Simulation summary

At the r2SCAN + Landauer transport level, the O interstitial at the asymmetric Σ75 (3 -4 0)/(2 -11 10) GB (θ = 52.2°) in CsCl-structured NiAl (site 1 of 141, sorted from most to least stable with an ML potential, 0.81 solute atoms nm⁻²) (remark: this method missed its lab check on pure metals' clean boundaries; may depend on the cell's size; may not be converged) shows an excess specific resistance relative to the clean boundary of 0.045 fΩ m², a specific resistance of 0.768 fΩ m², a ⟨R⟩ for electrons impinging from the (3 -4 0) grain of 43.9 %, a ⟨R⟩ for electrons impinging from the (2 -11 10) grain of 44.4 % and a Landauer–Büttiker conductance per unit area of 0.5752 ×10¹⁵ S/m².